Computed values

[r2SCAN with HSE06 band edges] beta-RbNdMo2O8, substitutional F on the O site, position 8d, fractional coordinates 0.23, 0.41, 0.68, growth limit with the lowest E_form for this defect: E_form (E_F at midgap) = 0.10 eV